Within r²SCAN, RhRu (space group #141) is found to have an average volume per atom of 13.6 A^3/atom.